Calculated properties

r2SCAN on r2SCAN+rVV10 geometries predicts that a surface In atom (bonded to 5 O, and to N of the adsorbate; 1.2 Å below the adsorbate-free surface's top heavy atom) beside the adsorbed product of the step OH* + aniline → NHPh* + H2O on hydroxylated bixbyite In₂O₃(111) surface with 3.4 bridging OH groups per nm² (adsorbed at a surface density of 0.56 × 10¹⁴ per cm²) (remark: the product may have lower forms) has a Bader charge of In (ground state) of 1.91 e and a Bader charge of In (with the core hole, counting its charge) of 2.33 e.
r2SCAN+rVV10 predicts that AsH3 adsorbed on bare rutile TiO2(110) (coverage 0.87 per nm², intact) has a net Bader charge on the adsorbate of 0.12 e and a vacuum level shift on adsorption of -0.60 eV.
harmonic transition-state theory on optB88-vdW//rev-vdW-DF2 predicts that the decomposition of surface-bound SiHCH₃ to surface-bound CH₃ and SiH on silicon-terminated tetragonal WSi₂(112) (remark: the same calculation in rev-vdW-DF2 missed its lab check on barriers; the surface itself rearranges) has a log10 of the forward rate constant in s⁻¹ (200 °C) of 0.4, a log10 of the forward rate constant in s⁻¹ (300 °C) of 2.5, a log10 of the forward rate constant in s⁻¹ (400 °C) of 4.0 and a log10 of the backward rate constant in s⁻¹ (300 °C, per site at unit coverages) of 0.5.
r2SCAN+rVV10 gives the reaction Mo(cht)(CO)3 → C10H7MoO3* + H* (by C-H scission; Mo(cht)(CO)3 = tricarbonyl(cycloheptatriene)molybdenum) on Pt (111), bare (in-plane cell area 1.07 nm²) (remark: crowded by its periodic images; its electronic state is in doubt) a C-H distance at the transition state (a bond that the reaction breaks) of 1.61 Å, a lower bound on the transition state's imaginary frequency of 802 cm-1 and a zero-point correction to the transition-state energy (relative to the separated reactants) of -0.22 eV.
ωB97X-D3(BJ) predicts that gaseous TaF2Cl2 (name: dichlorodifluorotantalum) has a zero-point energy of 0.178 eV, a lowest harmonic wavenumber of 76 cm-1 and a highest harmonic wavenumber of 686 cm-1.
r2SCAN + a wind-force scattering model gives the vacancy-mediated jump of one V solute atom into an adjacent vacant Cu site in cubic copper (Fm-3m) (jump distance 2.53 Å, fractional displacement (0, 0.5, 0.5)) (remark: this method missed its lab check; rough, as its electronic state may switch along the path; the functionals differ widely; not relaxed in its magnetic state) an electron-wind coefficient K, the wind's effective charge times the resistivity (negative if pushed along the electron flow) (current along the jump) of -394 μΩ cm.
r2SCAN+rVV10 gives the 180° DW on (21-30) in wurtzite-type AlN (IDB*, kink density 1 per 2.5 cells, wall displacement via kink migration, εxx = εyy = +1% with z along the polar axis) a mean bond length of Al (inside a domain) of 1.899 Å, a mean bond length of Al (at the wall) of 1.893 Å and a mean bond length of Al (at the moving wall's transition state) of 1.901 Å.
r²SCAN predicts that 4H-SiC (P63mc) with P on 0.781% of the Si sites (3.8×10²⁰ cm⁻³) (periodic array of neutral dopants, site beside 4 C (quasi-cubic), at the undoped r2SCAN lattice, site symmetry 3m, no spin-orbit coupling) (remark: not checked against measurements; another form is close in energy, and other methods may prefer it) has a dopant scattering potential for electrons (rms matrix element times cell volume, between states 1.18 Å⁻¹ apart and 0.00 eV from the band edge) of 19 eV Å³.